Relaxed structures from a DFT study of these cases:
- P on Si's site with added H near the interface of HfO2/SiO2 on Si(001)
- P on Si's site near the interface of HfO2/SiO2 on Si(001)

They can include metastable forms and reference structures, such as a clean host or a free molecule. Learned potentials proposed many of the starting structures, and made any amorphous part.

A periodic cell (H5Hf33O130PSi121), relaxed in r2SCAN:
290
Lattice="10.8885 0 0 0 10.8885 0 1.0762 -0.3654 37.9438" pbc="T T T"
O 2.889 2.695 0.124
O 8.353 8.076 0.184
Si 4.063 3.826 0.275
Si 9.489 9.239 0.254
Si 1.622 1.704 0.401
Si 2.033 7.017 0.36
Si 4.14 9.35 0.398
Si 7.541 1.765 0.549
Si 7.229 6.941 0.485
Si 9.217 3.541 0.585
Si 0.276 8.115 1.526
Si 2.861 0.015 1.588
Si 5.708 2.745 1.634
Si 8.512 -0.013 1.701
Si 3.057 5.429 1.706
Si 5.666 8.163 1.733
Si 0.135 2.73 1.842
Si 8.344 5.348 1.772
Si 4.308 1.336 2.954
Si 9.822 6.753 2.977
Si 1.571 9.492 2.978
Si 7.07 9.534 3.037
Si 1.597 4.119 3.059
Si 6.971 4.059 3.134
Si 4.379 6.764 3.114
Si 9.821 1.254 3.179
Si 5.663 -0.014 4.37
Si 2.968 2.694 4.358
Si 8.388 2.664 4.426
Si 0.249 5.449 4.427
Si 2.948 8.149 4.372
Si 8.442 8.121 4.351
Si 5.69 5.418 4.505
Si 0.298 10.793 4.472
Si 1.65 1.323 5.771
Si 7.021 1.319 5.768
Si 4.302 4.034 5.776
Si 9.775 4.044 5.764
Si 1.606 6.803 5.769
Si 7.1 6.778 5.783
Si 4.323 9.498 5.752
Si 9.779 9.45 5.773
Si 8.406 -0.054 7.089
Si 0.261 2.677 7.115
Si 5.675 2.682 7.126
Si 2.965 5.426 7.103
Si 5.699 8.126 7.11
Si 2.988 -0.03 7.154
Si 8.435 5.399 7.156
Si 0.242 8.115 7.153
Si 4.357 1.328 8.518
Si 9.765 1.302 8.456
Si 7.038 4.029 8.488
Si 1.634 4.061 8.456
Si 4.327 6.761 8.484
Si 9.792 6.756 8.532
Si 1.605 9.479 8.497
Si 7.076 9.47 8.459
Si 5.737 -0.075 9.816
Si 11.095 -0.073 9.835
Si 8.393 2.64 9.826
Si 3 2.74 9.838
Si 0.3 5.391 9.844
Si 5.682 5.396 9.85
Si 2.978 8.127 9.861
Si 8.404 8.127 9.868
Si 1.605 1.334 11.077
Si 9.775 4.029 11.115
Si 7.077 1.232 11.219
Si 1.63 6.762 11.245
Si 7.012 6.773 11.211
Si 4.389 9.481 11.19
Si 4.366 4.06 11.282
Si 9.745 9.471 11.275
Si 3.021 0.05 12.409
Si 11.092 2.609 12.43
Si 8.454 5.419 12.45
Si 5.744 2.595 12.553
Si 5.688 8.125 12.645
Si 11.129 8.107 12.614
Si 8.366 -0.114 12.71
Si 3.021 5.474 12.656
Si 7.324 3.848 13.71
Si 1.549 4.003 13.715
Si 1.7 9.573 13.741
Si 9.852 1.237 13.938
Si 4.331 1.302 13.939
Si 9.708 6.737 13.952
Si 4.205 6.996 14.114
Si 6.983 9.422 14.162
H 6.392 4.505 14.739
Si 0.623 0.157 15.148
Si 2.667 2.511 15.082
Si 10.948 5.125 15.086
Si 8.811 2.866 15.174
Si 3.258 8.816 15.273
Si 5.107 10.39 15.265
Si 8.111 7.713 15.445
O 1.646 1.348 15.62
P 5.499 5.806 15.613
O 9.891 4.001 15.711
O 6.905 6.61 15.719
H 0.854 5.773 16.154
O 3.054 3.359 16.427
O 8.045 2.261 16.494
O 11.18 10.262 16.553
H 5.425 -0.066 16.657
O 2.459 8.671 16.734
O 8.762 8.006 16.936
O 4.92 6.024 17.116
Si 1.231 9.381 17.555
O 6.376 3.816 17.74
Si 7.706 2.873 17.956
Si 2.543 3.399 17.966
O 10.006 5.926 17.959
O 1.003 3.96 18.072
Si 5.204 4.841 18.228
Si 9.704 7.501 18.173
O 11.121 8.28 18.197
O 9.108 3.543 18.477
O 2.65 1.916 18.579
Si 10.434 4.505 18.625
O 3.748 4.266 18.669
O 1.882 10.283 18.734
O 7.215 1.729 18.985
Si 2.02 0.794 19.547
O 5.893 5.611 19.452
O 8.933 7.739 19.614
O 11.423 1.347 19.92
O 6.602 10.203 19.977
Si 7.425 0.713 20.227
O 10.662 4.764 20.195
O 9.036 0.451 20.34
O 2.889 0.625 20.895
Si 6.363 5.223 20.94
Si 10.314 1.121 21.048
O 7.81 4.573 21.169
Si 9.172 8.038 21.199
Hf 5.987 8.887 21.3
O 5.27 4.168 21.538
O 10.37 8.991 21.495
O 6.365 6.719 21.595
O 7.013 1.32 21.659
O 3.259 5.806 21.679
Hf 9.714 4.537 21.848
O 10.004 2.496 21.923
O 4.147 8.288 21.901
O 7.846 8.653 22.028
O 9.303 6.653 22.094
O 1.544 7.745 22.135
O 2.811 3.197 22.205
Si 3.858 4.411 22.243
O 10.896 0.311 22.333
Si 3.007 7.238 22.375
O 5.379 10.334 22.579
Hf 3.118 1.08 22.808
Hf 0.655 9.274 23.091
O 11.281 4.885 23.159
O 2.537 10.005 23.283
Hf 7.57 6.707 23.37
Hf 6.55 0.916 23.546
O 4.869 2.014 23.607
O 1.536 1.839 23.72
O 6.456 5.072 23.839
O 3.8 4.656 23.892
Hf 10.39 1.572 23.969
O 8.374 2.036 24.014
O 8.844 4.93 23.977
O 3.33 7.26 24.05
O 5.868 7.677 24.094
Hf 4.419 9.242 24.128
Hf 1.807 3.861 24.19
O 11.452 7.873 24.639
O 10.61 10.632 24.737
Hf 10.413 6.086 24.755
O 8.727 7.522 24.816
O 6.196 10.204 24.894
Hf 7.483 3.663 25.026
Hf 5.024 5.977 25.005
O 3.687 0.377 25.052
O 10.972 3.116 25.265
O 1.359 5.523 25.486
O 6.557 1.722 25.56
Hf 4.522 2.244 25.736
O 2.687 3.037 25.902
O 5.565 4.057 25.941
Hf 2.137 7.362 26.008
O 3.697 8.817 26.03
O 6.693 6.301 26.34
O 3.739 6.074 26.518
O 8.578 9.811 26.539
O 9.773 6.035 26.628
Hf 6.789 -0.211 26.764
O 1.431 0.808 26.849
Hf 8.277 7.629 26.808
Hf 10.5 10.453 26.789
O 7.978 3.792 26.918
O 1.256 9.149 26.869
Hf 2.997 10.51 26.906
O 9.902 1.487 27.03
Hf 0.914 2.747 27.164
O 4.672 0.912 27.352
O 6.472 8.844 27.559
Hf 6.492 4.944 27.909
O 9.946 7.981 28.042
O 1.925 6.94 28.074
O 7.247 1.161 28.196
O 10.369 3.942 28.21
O 2.222 3.824 28.318
Hf 8.857 2.522 28.383
O 4.887 3.685 28.456
Hf 3.352 5.508 28.494
O 8.003 6.199 28.569
Hf 9.935 5.881 28.763
O 5.203 6.413 28.853
O 2.752 9.751 28.864
O 10.607 10.367 28.875
Hf 11.703 8.541 28.98
Hf 5.582 1.903 29.211
O 0.912 1.897 29.347
O 7.283 3.495 29.412
Hf 5.747 8.353 29.393
O 5.392 10.506 29.661
O 3.711 1.528 29.896
O 11.058 6.959 30.117
Hf 2.347 2.997 30.197
O 9.265 1.904 30.274
O 2.892 5.136 30.381
O 7.363 8.221 30.369
Hf 3.587 10.383 30.521
Hf 10.888 0.516 30.585
O 9.526 4.684 30.748
O 4.385 8.49 30.889
O 0.909 9.383 30.886
O 5.842 2.514 31.24
Hf 7.918 3.262 31.401
O 1.931 0.875 31.604
O 1.047 3.706 31.654
Si 7.698 8.421 31.937
Si 10.567 4.519 31.964
O 3.497 3.4 32.066
O 7.06 4.945 32.075
Hf 11.154 7.885 32.139
O 9.161 7.864 32.199
O 9.869 0.107 32.27
O 2.384 7.228 32.26
O 7.446 9.971 32.301
Si 4.82 2.611 32.513
Hf 2.505 5.201 32.459
O 7.799 1.722 32.632
O 11.225 5.831 32.626
O 3.194 9.85 32.698
O 6.491 7.607 32.76
Si 8.397 0.259 32.915
O 4.245 1.128 32.878
O 4.715 5.96 32.943
Si 2.731 0.487 32.991
Hf 4.043 7.968 32.961
O 9.755 3.599 33.066
Si 6.365 5.954 33.094
O 5.436 3.318 33.847
O 11.19 8.724 33.933
O 1.912 0.783 34.314
O 2.432 5.199 34.418
O 8.258 0.065 34.536
O 7.178 5.844 34.505
Si 9.979 3.439 34.727
O 3.405 7.621 34.817
O 11.506 2.886 35.066
O 9.252 7.465 35.239
O 3.484 2.539 35.325
O 8.786 2.507 35.256
O 9.632 4.912 35.28
Si 1.953 1.958 35.442
Si 5.113 2.793 35.373
Si 2.437 6.45 35.44
Si 10.751 8.134 35.361
O 6.198 1.564 35.517
Si 8.479 6.059 35.469
Si 7.811 1.236 35.554
O 11.817 6.974 35.728
O 5.448 3.797 36.615
O 10.811 9.215 36.604
O 1.869 1.259 36.902
O 2.87 5.869 36.896
O 8.166 0.759 37.047
O 7.861 5.982 36.969
H 5.87 9.55 37.13
H 10.783 3.597 37.201
O 4.138 7.844 37.867

A periodic cell (H5Hf33O130PSi121, charge +2), relaxed in r2SCAN:
290
Lattice="10.8885 0 0 0 10.8885 0 1.0762 -0.3654 37.9438" pbc="T T T"
O 2.876 2.715 0.153
O 8.339 8.099 0.213
Si 9.48 9.257 0.244
Si 4.053 3.844 0.264
Si 2.024 7.032 0.346
Si 1.606 1.723 0.392
Si 4.128 9.374 0.395
Si 7.533 1.787 0.537
Si 7.218 6.956 0.477
Si 9.206 3.567 0.582
Si 0.265 8.132 1.519
Si 2.845 0.037 1.587
Si 5.699 2.767 1.629
Si 8.505 0.009 1.692
Si 3.05 5.45 1.699
Si 5.653 8.18 1.727
Si 0.119 2.75 1.837
Si 8.327 5.367 1.778
Si 4.296 1.359 2.947
Si 1.585 4.141 3.047
Si 9.809 6.776 2.972
Si 1.554 9.512 2.975
Si 7.058 9.558 3.024
Si 6.949 4.083 3.141
Si 4.364 6.786 3.11
Si 9.805 1.278 3.176
Si 2.954 2.719 4.348
Si 8.429 8.147 4.343
Si 5.651 0.008 4.359
Si 8.371 2.686 4.423
Si 0.237 5.47 4.417
Si 2.935 8.17 4.366
Si 5.668 5.448 4.518
Si 0.281 10.815 4.471
Si 4.312 9.52 5.742
Si 1.637 1.349 5.763
Si 7.003 1.339 5.76
Si 4.271 4.058 5.782
Si 9.761 4.069 5.753
Si 1.591 6.823 5.761
Si 7.088 6.816 5.785
Si 9.759 9.475 5.775
Si 2.977 -0.009 7.14
Si 8.382 -0.028 7.092
Si 0.245 2.703 7.105
Si 5.657 2.704 7.116
Si 2.929 5.45 7.118
Si 8.424 5.428 7.144
Si 0.228 8.133 7.144
Si 5.689 8.169 7.119
Si 9.75 1.332 8.444
Si 4.343 1.349 8.507
Si 1.583 4.088 8.477
Si 7.023 4.056 8.468
Si 4.32 6.785 8.472
Si 9.776 6.781 8.528
Si 1.596 9.5 8.48
Si 7.056 9.52 8.493
Si 11.075 -0.057 9.807
Si 8.382 2.683 9.809
Si 2.979 2.752 9.816
Si 5.678 5.42 9.837
Si 2.973 8.148 9.843
Si 5.722 -0.001 9.862
Si 11.127 5.412 9.884
Si 8.398 8.15 9.868
Si 1.567 1.362 11.044
Si 4.352 4.069 11.243
Si 9.686 4.056 11.182
Si 1.626 6.785 11.222
Si 7.011 6.786 11.207
Si 4.376 9.505 11.191
Si 7.1 1.321 11.258
Si 9.745 9.497 11.262
Si 2.926 0.029 12.377
Si 11.045 2.608 12.406
Si 5.756 2.719 12.608
Si 8.355 5.447 12.58
Si 3.029 5.472 12.609
Si 11.137 8.123 12.583
Si 5.714 8.151 12.626
Si 8.372 -0.082 12.698
Si 1.477 4.061 13.635
Si 4.486 1.102 13.746
Si 1.702 9.531 13.768
Si 9.808 1.293 13.938
Si 9.749 6.781 13.952
Si 7.064 4.079 14.058
Si 4.293 6.901 14.069
Si 7.038 9.429 14.156
H 3.874 2.165 14.754
Si 10.95 5.169 15.111
Si 0.581 0.126 15.16
Si 2.398 2.668 15.168
Si 8.776 2.912 15.261
P 5.873 5.73 15.294
Si 3.304 8.74 15.3
Si 5.156 10.325 15.282
Si 8.257 7.811 15.465
O 1.675 1.299 15.562
O 9.899 4.03 15.705
O 7.039 6.678 15.756
H 0.902 5.763 16.17
O 2.884 3.457 16.455
H 5.42 0.04 16.616
O 8.233 2.128 16.573
O 5.119 5.408 16.634
O 11.206 10.241 16.569
O 2.486 8.643 16.731
O 8.857 8.074 16.956
Si 1.274 9.372 17.585
O 6.492 3.58 17.737
Si 7.854 2.726 18.046
O 10.004 5.931 17.961
Si 2.547 3.442 18.058
Si 5.353 4.654 18.112
O 1.039 4.033 18.177
Si 9.752 7.513 18.227
O 11.19 8.26 18.225
O 9.201 3.506 18.521
O 2.677 1.941 18.59
O 3.856 4.261 18.595
Si 10.456 4.551 18.719
O 1.965 10.305 18.693
O 7.338 1.584 19.023
O 6.006 5.583 19.237
Si 2.067 0.794 19.568
O 8.963 7.761 19.627
O 0.564 1.311 19.898
O 6.634 10.109 19.986
Si 7.501 0.575 20.283
O 10.67 4.856 20.261
O 9.113 0.326 20.36
Si 6.388 5.239 20.805
O 2.943 0.605 20.888
Si 10.359 1.075 21.052
O 7.814 4.551 21.058
Si 9.173 8.034 21.233
O 5.253 4.22 21.386
Hf 5.964 8.861 21.358
O 6.382 6.719 21.468
O 10.364 8.988 21.534
O 3.217 5.792 21.644
O 7.09 1.215 21.689
O 4.109 8.261 21.795
O 10.007 2.465 21.875
Hf 9.677 4.497 21.887
O 9.288 6.625 22.078
O 1.521 7.732 22.139
O 7.848 8.632 22.062
O 2.86 3.166 22.152
Si 3.87 4.41 22.183
O 10.974 0.308 22.336
Si 2.991 7.229 22.347
O 5.326 10.346 22.599
Hf 3.162 1.068 22.822
O 11.278 4.847 23.148
Hf 0.666 9.264 23.117
Hf 7.567 6.707 23.347
O 2.553 9.987 23.286
Hf 6.564 0.881 23.583
O 4.903 2.015 23.612
O 1.571 1.843 23.71
O 3.821 4.655 23.833
O 6.456 5.068 23.787
O 8.844 4.908 23.942
Hf 10.418 1.567 23.975
O 8.395 2.032 24.008
O 3.336 7.266 24.02
O 5.854 7.683 23.995
Hf 1.835 3.859 24.176
Hf 4.4 9.25 24.157
Hf 10.418 6.067 24.746
O 11.448 7.86 24.652
O 10.622 10.63 24.735
O 8.723 7.494 24.792
O 6.205 10.177 24.908
O 3.702 0.37 25.048
Hf 7.479 3.651 25.007
Hf 5.023 5.97 24.965
O 10.992 3.106 25.255
O 1.372 5.513 25.463
O 6.576 1.704 25.568
Hf 4.536 2.237 25.758
O 2.706 3.039 25.888
O 5.57 4.054 25.893
Hf 2.14 7.348 26.01
O 3.702 8.804 26.043
O 6.69 6.299 26.295
O 3.748 6.058 26.491
O 8.587 9.799 26.53
O 9.78 6.021 26.611
Hf 6.796 -0.23 26.785
O 1.442 0.805 26.842
Hf 8.284 7.618 26.796
Hf 10.503 10.45 26.795
O 7.981 3.786 26.894
O 1.262 9.144 26.868
Hf 2.997 10.501 26.922
O 9.911 1.484 27.025
Hf 0.922 2.742 27.162
O 4.684 0.89 27.353
O 6.492 8.818 27.56
Hf 6.495 4.941 27.877
O 9.954 7.966 28.029
O 1.932 6.927 28.065
O 7.261 1.151 28.2
O 10.375 3.94 28.201
O 2.235 3.807 28.312
Hf 8.862 2.522 28.377
O 4.902 3.656 28.397
Hf 3.357 5.495 28.481
O 8.001 6.199 28.537
Hf 9.935 5.876 28.759
O 5.209 6.393 28.835
O 2.75 9.746 28.869
O 10.606 10.358 28.871
Hf 11.705 8.534 28.979
Hf 5.593 1.9 29.205
O 0.914 1.889 29.339
O 7.284 3.499 29.397
Hf 5.76 8.331 29.394
O 5.402 10.486 29.645
O 3.724 1.522 29.893
O 11.06 6.953 30.113
Hf 2.348 2.983 30.197
O 9.266 1.907 30.268
O 2.91 5.123 30.37
O 7.372 8.203 30.376
Hf 3.605 10.376 30.518
Hf 10.889 0.511 30.584
O 9.524 4.689 30.74
O 4.394 8.479 30.885
O 0.901 9.381 30.884
O 5.842 2.522 31.232
Hf 7.917 3.264 31.392
O 1.934 0.877 31.599
O 1.046 3.712 31.642
Si 7.7 8.419 31.943
Si 10.567 4.524 31.954
O 3.491 3.394 32.07
O 7.065 4.945 32.078
Hf 11.152 7.883 32.136
O 9.162 7.863 32.214
O 9.87 0.112 32.27
O 2.386 7.228 32.254
O 7.447 9.971 32.299
Hf 2.506 5.201 32.449
Si 4.821 2.612 32.507
O 7.796 1.727 32.63
O 11.225 5.832 32.623
O 3.2 9.851 32.69
O 6.49 7.608 32.766
Si 8.395 0.263 32.91
O 4.251 1.129 32.88
O 4.714 5.957 32.944
Si 2.736 0.489 32.984
Hf 4.047 7.967 32.955
O 9.756 3.603 33.059
Si 6.364 5.954 33.093
O 5.434 3.322 33.843
O 11.198 8.723 33.934
O 1.919 0.787 34.31
O 2.424 5.201 34.414
O 8.255 0.071 34.535
O 7.175 5.845 34.509
Si 9.977 3.445 34.716
O 3.405 7.624 34.818
O 11.501 2.891 35.073
O 3.483 2.544 35.34
O 8.787 2.516 35.261
O 9.634 4.916 35.281
O 9.253 7.47 35.253
Si 1.95 1.965 35.431
Si 5.11 2.799 35.364
Si 2.434 6.455 35.429
Si 10.753 8.136 35.357
Si 7.808 1.246 35.544
O 6.196 1.575 35.526
Si 8.48 6.061 35.461
O 11.82 6.984 35.749
O 5.44 3.805 36.615
O 10.804 9.223 36.603
O 1.86 1.272 36.902
O 2.873 5.876 36.895
O 8.157 0.774 37.048
O 7.865 5.987 36.971
H 5.862 9.581 37.136
H 10.784 3.641 37.21
O 4.123 7.87 37.877

A periodic cell (H5Hf33O130PSi121, charge +2), relaxed in r2SCAN:
290
Lattice="10.8885 0 0 0 10.8885 0 1.0762 -0.3654 37.9438" pbc="T T T"
O 2.818 2.768 0.15
O 8.274 8.156 0.197
Si 9.434 9.295 0.228
Si 4.007 3.883 0.256
Si 1.972 7.067 0.344
Si 1.559 1.762 0.389
Si 4.061 9.419 0.372
Si 7.487 1.827 0.532
Si 7.169 6.996 0.459
Si 9.151 3.613 0.566
Si 0.207 8.17 1.508
Si 2.79 0.082 1.578
Si 5.645 2.808 1.619
Si 8.457 0.052 1.681
Si 3.004 5.493 1.693
Si 5.592 8.226 1.695
Si 0.062 2.797 1.82
Si 8.274 5.413 1.765
Si 4.231 1.411 2.935
Si 1.52 4.194 3.029
Si 9.743 6.826 2.962
Si 1.488 9.563 2.959
Si 6.988 9.61 2.996
Si 6.886 4.138 3.124
Si 4.306 6.845 3.094
Si 9.743 1.333 3.162
Si 5.582 0.059 4.339
Si 2.882 2.771 4.33
Si 2.868 8.225 4.348
Si 8.351 8.203 4.319
Si 8.304 2.742 4.404
Si 0.171 5.522 4.402
Si 0.214 -0.018 4.454
Si 5.605 5.507 4.5
Si 1.556 1.413 5.748
Si 6.927 1.399 5.735
Si 9.683 4.131 5.736
Si 1.518 6.883 5.741
Si 9.678 9.533 5.743
Si 4.232 9.585 5.724
Si 4.197 4.119 5.752
Si 7.01 6.886 5.771
Si 8.303 0.03 7.06
Si 2.892 0.057 7.121
Si 5.58 2.77 7.085
Si 11.045 2.764 7.093
Si 2.856 5.505 7.089
Si 8.35 5.5 7.123
Si 5.601 8.237 7.105
Si 11.034 8.197 7.112
Si 9.651 1.389 8.424
Si 6.937 4.138 8.432
Si 4.223 6.851 8.45
Si 4.255 1.427 8.475
Si 1.5 4.157 8.451
Si 9.705 6.851 8.509
Si 1.492 9.57 8.45
Si 6.972 9.596 8.468
Si 10.977 0.011 9.792
Si 5.628 0.079 9.827
Si 2.883 2.819 9.789
Si 8.28 2.76 9.771
Si 5.589 5.491 9.808
Si 2.851 8.209 9.806
Si 8.317 8.224 9.835
Si 11.066 5.493 9.871
Si 1.487 1.412 11.023
Si 9.633 4.097 11.123
Si 4.249 9.576 11.106
Si 6.95 1.463 11.225
Si 4.221 4.184 11.209
Si 6.927 6.864 11.168
Si 1.523 6.878 11.252
Si 9.625 9.58 11.251
Si 2.869 0.091 12.338
Si 11.028 2.719 12.389
Si 8.318 5.5 12.492
Si 5.587 8.246 12.531
Si 8.216 0.052 12.618
Si 5.518 2.778 12.599
Si 2.95 5.574 12.64
Si 11.005 8.216 12.616
Si 1.494 4.087 13.699
Si 1.651 9.592 13.742
Si 9.809 1.273 13.816
Si 4.121 1.365 13.857
Si 6.796 4.331 13.859
Si 9.67 6.741 13.953
Si 6.73 9.696 13.992
Si 4.3 7.005 14.087
H 7.598 3.422 14.866
Si 2.536 2.548 15.05
Si 10.95 5.19 15.104
Si 0.545 0.173 15.153
O 7.588 8.917 15.177
Si 4.937 10.552 15.229
P 6.078 6.022 15.319
Si 3.233 8.821 15.288
Si 9.052 2.72 15.402
O 1.452 1.455 15.613
Si 8.141 7.464 15.59
O 9.882 4.055 15.739
H 0.825 5.86 16.174
O 3.117 3.299 16.357
O 11.117 10.264 16.539
H 5.37 0.115 16.58
O 8.426 1.989 16.674
O 5.404 5.596 16.703
O 2.389 8.664 16.701
O 8.64 7.517 17.116
Si 1.167 9.376 17.556
O 6.779 3.647 17.674
Si 2.773 3.315 17.949
Si 8.029 2.689 18.12
O 1.272 3.937 18.147
Si 5.572 4.658 18.07
O 10.238 5.779 18.116
O 11.048 8.256 18.129
Si 9.758 7.301 18.312
O 4.091 4.141 18.472
O 2.833 1.829 18.552
O 9.435 3.357 18.58
O 1.853 10.273 18.7
Si 10.715 4.383 18.797
O 7.382 1.616 19.099
O 6.134 5.532 19.281
Si 2.127 0.759 19.553
O 9.008 7.596 19.716
O 0.674 1.389 19.931
O 6.758 10.066 20.007
O 9.227 0.33 20.323
Si 7.606 0.542 20.308
O 10.904 4.644 20.349
Si 6.488 5.178 20.843
O 3.004 0.523 20.87
Si 10.461 1.062 21.061
O 7.926 4.498 21.071
Si 9.246 7.957 21.295
O 5.347 4.162 21.416
Hf 6.057 8.808 21.368
O 6.478 6.656 21.511
O 10.426 8.939 21.538
O 7.216 1.141 21.734
O 3.3 5.731 21.652
O 4.203 8.196 21.793
O 10.066 2.406 21.939
Hf 9.779 4.444 21.92
O 2.943 3.101 22.141
O 1.607 7.687 22.121
O 7.925 8.566 22.112
Si 3.949 4.347 22.192
O 9.392 6.563 22.155
O 11.078 0.259 22.322
Si 3.073 7.174 22.344
O 5.417 10.28 22.607
Hf 3.223 1.017 22.804
Hf 0.748 9.212 23.111
O 11.357 4.808 23.183
O 2.635 9.932 23.28
Hf 7.63 6.646 23.392
Hf 6.638 0.819 23.61
O 4.971 1.946 23.609
O 1.646 1.797 23.718
O 3.886 4.586 23.844
O 6.521 5.005 23.811
Hf 10.487 1.511 23.984
O 8.914 4.842 23.981
O 3.404 7.209 24.021
O 5.919 7.623 24.026
O 8.463 1.966 24.053
Hf 1.902 3.807 24.201
Hf 4.467 9.195 24.168
O 11.522 7.807 24.645
O 10.684 10.569 24.731
Hf 10.479 6.023 24.768
O 8.788 7.452 24.823
O 6.255 10.123 24.931
Hf 7.542 3.593 25.032
Hf 5.078 5.911 24.982
O 3.754 0.321 25.054
O 11.054 3.047 25.264
O 1.429 5.461 25.494
O 6.626 1.651 25.589
Hf 4.586 2.185 25.751
O 2.763 2.992 25.913
O 5.624 4 25.915
Hf 2.197 7.303 26.024
O 3.751 8.759 26.049
O 6.742 6.254 26.308
O 3.805 6.015 26.505
O 8.63 9.762 26.543
O 9.838 5.981 26.634
O 1.483 0.762 26.845
Hf 8.331 7.58 26.817
Hf 10.549 10.408 26.799
Hf 6.844 10.621 26.808
O 8.03 3.748 26.918
O 1.308 9.101 26.871
Hf 3.041 10.461 26.921
O 9.95 1.442 27.034
Hf 0.965 2.699 27.179
O 4.72 0.861 27.363
O 6.532 8.78 27.574
Hf 6.539 4.905 27.895
O 9.999 7.934 28.04
O 1.985 6.893 28.076
O 7.297 1.113 28.223
O 10.418 3.897 28.215
O 2.272 3.771 28.327
Hf 8.905 2.479 28.391
O 4.936 3.64 28.426
Hf 3.407 5.452 28.497
O 8.047 6.164 28.551
Hf 9.981 5.836 28.771
O 5.252 6.363 28.851
O 2.788 9.714 28.872
O 10.647 10.323 28.874
Hf 0.862 8.499 28.985
Hf 5.622 1.871 29.215
O 0.944 1.85 29.342
O 7.32 3.46 29.406
Hf 5.782 8.304 29.402
O 5.429 10.462 29.656
O 3.752 1.497 29.904
O 11.102 6.921 30.121
Hf 2.369 2.953 30.211
O 9.303 1.878 30.286
O 2.932 5.097 30.382
O 7.398 8.185 30.376
Hf 3.629 10.353 30.524
Hf 10.915 0.477 30.592
O 9.547 4.668 30.735
O 4.413 8.456 30.893
O 0.934 9.354 30.889
O 5.861 2.501 31.24
Hf 7.941 3.241 31.399
O 1.956 0.857 31.602
O 1.06 3.687 31.649
Si 7.72 8.392 31.945
Si 10.585 4.505 31.954
O 3.503 3.368 32.078
O 7.075 4.923 32.069
Hf 11.172 7.86 32.137
O 9.18 7.827 32.212
O 9.889 0.081 32.279
O 2.4 7.207 32.26
O 7.469 9.94 32.313
Si 4.837 2.592 32.51
Hf 2.523 5.181 32.456
O 7.814 1.699 32.629
O 11.242 5.809 32.629
O 3.219 9.834 32.698
O 6.501 7.582 32.758
Si 8.414 0.237 32.917
O 4.27 1.11 32.893
O 4.721 5.935 32.942
Si 2.754 0.471 32.99
Hf 4.061 7.948 32.959
O 9.752 3.594 33.053
Si 6.371 5.929 33.083
O 5.441 3.319 33.842
O 11.202 8.722 33.926
O 1.922 0.777 34.307
O 2.426 5.194 34.423
O 8.257 0.064 34.545
O 7.177 5.825 34.5
Si 9.969 3.442 34.711
O 3.411 7.614 34.82
O 11.492 2.887 35.058
O 9.249 7.469 35.239
O 3.475 2.541 35.33
O 8.774 2.518 35.253
O 9.631 4.915 35.275
Si 10.746 8.141 35.347
Si 1.94 1.963 35.419
Si 5.1 2.801 35.361
Si 2.428 6.454 35.429
Si 7.796 1.247 35.538
O 6.183 1.575 35.524
Si 8.477 6.06 35.451
O 11.815 6.992 35.743
O 5.417 3.817 36.606
O 10.782 9.237 36.586
O 1.831 1.284 36.894
O 2.85 5.884 36.903
O 8.133 0.79 37.048
O 7.849 6.001 36.956
H 5.784 9.629 37.108
H 10.73 3.682 37.193
O 4.046 7.922 37.864
